## lanthanum–tantalum neutral-atom pair in isolation, lowest state identified, atoms colliding head-on, vs. initial relative kinetic energy
scalar-relativistic MP2 results
remark: not checked against measurements; lacks spin-orbit coupling, which matters here; far from CCSD(T), as second order isn't enough
distance of closest approach (at 1 eV): 1.883 Å
distance of closest approach (at 3 eV): 1.822 Å
distance of closest approach (at 10 eV): 1.688 Å
distance of closest approach (at 30 eV): 1.504 Å

## hydroxylated ZrO₂(1̄11) in the monoclinic phase, with 4.5 bridging OH/nm², H2 adsorbed on a full inhibitor layer of butanethiol (bound by BuSH + OH* → C4H9S* + H2O; 3.0 per nm²), surface cell area 1.33 nm²
r2SCAN+rVV10 results
remark: the reference surface relaxed to a lower form
shortest distance from the molecule's H to the surface's Zr: 2.47 Å
net Bader charge of the adsorbed molecule: 0.00 e

## the gas-phase dissociative electron attachment e⁻ + GeH3(OMe) → GeH2(OMe)⁻ + H
PBE0-D3(BJ)//ωB97X-D3(BJ) results
remark: not checked against measurements
thermochemical threshold energy at 0 K: 1.61 eV

## gaseous SnH2Cl⁺, singlet, cation of: chlorodihydridotin
ωB97X-D3(BJ) results
Sn-H distance (center to ligand): 1.675 Å
Sn-Cl distance: 2.226 Å
Cl-Sn-H angle: 115 degrees
H-Sn-H angle: 130 degrees

## Ta(NH)F₂(ads) → TaNF₂(ads) + H(ads) on ε-TaN(101̄1) (N termination)
harmonic transition-state theory on optB88-vdW//rev-vdW-DF2 results
remark: the same calculation in rev-vdW-DF2 missed its lab check on barriers
log10 of the forward rate constant in s⁻¹ (200 °C): 4.7
log10 of the forward rate constant in s⁻¹ (300 °C): 6.1
log10 of the forward rate constant in s⁻¹ (400 °C): 7.2
log10 of the backward rate constant in s⁻¹ (300 °C, per site at unit coverages): -1.5

## uncovered (110) face of tungsten, surface W atom (bonded to 10 W, and to Cl and B of the adsorbate; 0.1 Å above the adsorbate-free surface's top heavy atom; one of 3 alike) beside intact adsorbed BCl3, surface coverage 0.88 nm⁻²
PBEsol ΔSCF on r2SCAN+rVV10 geometries results
remark: its lab check passed, but had no case like this; at best metastable, as a reacted form is lower
core-level W 4f7/2 binding energy (from the Fermi level, calibrated to one measured line): 31.38 eV
core-level W 4f7/2 binding-energy shift (relative to the substrate's own line): -0.01 eV

## α-cristobalite SiO₂(101) with single silanols (one OH per surface Si) at 4.9 per nm², reaction O-Hf(NEtMe)3* + H2Se → O-Hf(NEtMe)2(SeH)* + HNEtMe (co-reactant's ligand exchange; following O-H* + Hf(NEtMe)4 → O-Hf(NEtMe)3* + HNEtMe; the grafted Hf is bonded to one O and one OH of the surface), 1.63 nm² supercell
ωB97M-V//r2SCAN+rVV10 results
remark: not checked against measurements; other bonds change too
reaction energy (from the separated reactants to the separated products): -1.26 eV
reaction energy (from the separated reactants to the adsorbed products, before desorption): -0.74 eV

## CNH* → NH* + C* on the Mo/N-terminated β-Mo₂N(001) surface
harmonic transition-state theory on optB88-vdW//rev-vdW-DF2 results
remark: the same calculation in rev-vdW-DF2 missed its lab check on barriers; the saddle has no imaginary mode on a rigid slab
log10 of the backward rate constant in s⁻¹ (300 °C, per site at unit coverages): -9.2

## neutral Si–O bond hydrolysis in Si(OSiH₃)₃–OSiH₃ (SiO₂ cluster model) in water, +3 explicit H2O, pure H2O, associative
PBE0-D3(BJ)/SMD//B3LYP-D4 results
remark: this method missed its lab check; in ωB97M-V/SMD it lies below a neighboring minimum, so is no barrier from that side
Gibbs energy of the first transition state relative to the separated reactants (Si-O forms, 25 °C): 65.2 kJ/mol
Gibbs energy of the second transition state relative to the separated reactants (H transfer, 25 °C): 80.7 kJ/mol
Gibbs energy of the third transition state relative to the separated reactants (Si-O breaks and H transfer, 25 °C): 78.3 kJ/mol

## D023-ZrGa₃, cell and coordinates from the r²SCAN meta-GGA
PBEsol results
product ρλ of resistivity and mean free path (constant mean free path, along a): 14.8 ×10⁻¹⁶ Ω m²
product ρλ of resistivity and mean free path (constant mean free path, along c): 31.6 ×10⁻¹⁶ Ω m²
product ρλ of resistivity and mean free path (constant mean free path, from the conductivity's mean over directions): 18.0 ×10⁻¹⁶ Ω m²

## gas-phase reaction BiCl2(OH) → BiCl2 + OH
ωB97M(2)//PBE0-D3(BJ) results
remark: not checked against measurements
bond dissociation enthalpy at 298 K: 309.7 kJ/mol

## TeOF₃ → TeF₃ + O (gas phase)
CCSD(T)//ωB97X-D3(BJ) results
remark: not checked against measurements
bond dissociation energy at 0 K: 2.99 eV

## orthorhombic Ru₂Si (Pnma), 0.2 at.% Ru-rich
PBEsol + transition-state theory with r2SCAN vibrations results
remark: the same calculation in r2SCAN missed its lab check on diffusion in compounds; a lower path may exist
Arrhenius activation energy at 300 °C of the net-transport (not tracer) diffusivity of Si (along c): 4.66 eV
log10 of the net-transport (not tracer) diffusivity of Si in cm²/s at 100 °C (along c): -60.6
log10 of the net-transport (not tracer) diffusivity of Si in cm²/s at 300 °C (along c): -39.0
log10 of the net-transport (not tracer) diffusivity of Si in cm²/s at 400 °C (along c): -32.9

## sandwich of non-crystalline Al₂O₃ between TiN(001) slabs (oxygen content raised by 5.2 atoms per nm²), O atom (bonded to 3 Al at 1.91 to 2.00 Å and 1 Ti at 2.04 Å; 2.0 Å into the amorphous Al2O3 from the electrode's outer plane) in a stack
PBEsol ΔSCF on r2SCAN geometries results
remark: atoms' shifts narrowly missed their lab check; one small model of the interface; the stack has a lower, rebuilt form; the oxide's binding energies are probably too high
core-level O 1s binding energy (from the Fermi level, calibrated to one measured line): 530.85 eV

## a (001) superlattice of rutile TiO2 and HfO2, 1 and 1 cation planes in turn, stress-free, space group Cmm2, the ideal rutile cell's axes a ≤ b, single domain at 0 K and fixed strain
r2SCAN+rVV10 with PBEsol's Born charges and ε∞ results
remark: this method missed its lab check; the cell is polar, so this may be a frozen ferroelectric's response; undoped rutile TiO2 comes out much too soft
permittivity between fields of ±1 MV/cm (normal to the layers): 30.3
polarization induced by 1 MV/cm (normal to the layers, in the stiffer sense): 2.53 μC/cm²
energy density stored at 1 MV/cm (normal to the layers, in the stiffer sense): 1.26 J/cm³
polarization induced by 1 MV/cm (normal to the layers, in the softer sense): 2.66 μC/cm²
energy density stored at 1 MV/cm (normal to the layers, in the softer sense): 1.34 J/cm³

## gas-phase dissociative electron attachment e⁻ + Si(iPr)F3 → SiF3⁻ + iPr
PBE0-D3(BJ)//ωB97X-D3(BJ) results
remark: not checked against measurements
thermochemical threshold energy at 0 K: 1.52 eV

## acetone adsorbed on hydroxylated α-Al2O3(0001), with 15.3 bridging OH per nm², non-dissociative adsorption, θ = 0.73 nm⁻²
r2SCAN+rVV10 results
net Bader charge on the adsorbate: 0.01 e
vacuum level shift on adsorption: -0.19 eV

## hexagonal aluminum nitride (P6₃mc), Mg substituting for Al at an a-type threading edge dislocation (TED), Burgers vector 1/3⟨11-20⟩, line along [0001], glide plane (1-100), core structure: 4 ring, one defect per 10.0 Å of line
HSE06 on r2SCAN geometries results
remark: the same calculation in r2SCAN missed its lab check in Si; the clean core has a lower form, which was corrected for
binding energy to the dislocation (positive if they attract, charge -1): 1.57 eV
binding energy to the dislocation (positive if they attract, charge 0): 2.22 eV

## gas-phase ion-pair formation e⁻ + InHMe2 → InMe2⁺ + H⁻ + e⁻
ωB97M-V//ωB97X-D3(BJ) results
remark: not checked against measurements
thermochemical threshold energy at 0 K: 8.10 eV

## Ti(CH3CH(CH3)O)2 adsorbed on N/Ti-terminated TiN(100)
r2SCAN+rVV10//rev-vdW-DF2 results
remark: the same calculation in rev-vdW-DF2 missed its lab check
formation energy (against Ti(s), CH4(g), H2O(g) and H2(g)): 0.91 eV

## the reaction CH4* → CH3* + H* on Al/Ni-terminated NiAl(110) precovered with 12.8 Al per nm², 0.94 nm² cell
rev-vdW-DF2 results
remark: this method missed its lab check on clean surfaces' barriers
activation barrier from the adsorbed reactant: 1.55 eV
energy of the transition state relative to the gas-phase reactant: 1.43 eV
energy of the transition state less that on the clean surface, both relative to the gas: 0.18 eV

## gas-phase reaction GeH3Ph → GeH3 + Ph
a collision-limit estimate on ωB97M-V//PBE0-D3(BJ) results
remark: not checked against measurements
log10 of an upper bound on the high-pressure rate constant in s⁻¹ (200 °C): -22.0
log10 of an upper bound on the high-pressure rate constant in s⁻¹ (300 °C): -15.0
log10 of an upper bound on the high-pressure rate constant in s⁻¹ (400 °C): -10.1

## gaseous Al(O2CH)3, name: tris(formato)aluminium
CCSD(T)//ωB97X-D3(BJ) results
remark: not checked against measurements; the ion is at best metastable
adiabatic electron affinity (the anion is rearranged): -0.08 eV
anion vertical detachment energy (the anion is rearranged): 2.43 eV

## amorphous In-Ga-Zn oxide (In:Ga:Zn = 3:1:1), O atom (neighbours In at 2.02 Å (which has 5 O), In at 2.06 Å (6 O), In at 2.09 Å (6 O)), defect-free, quenched sample 4, 1 eV broadening, energy scale calibrated to ZnO's measured peak
r2SCAN with half a core hole results
remark: not checked against measurements; a learned potential made the glass
peak cross-section of the O K-edge absorption (1st of 2 peaks): 1.11 Mb
peak cross-section of the O K-edge absorption (2nd of 2 peaks): 0.70 Mb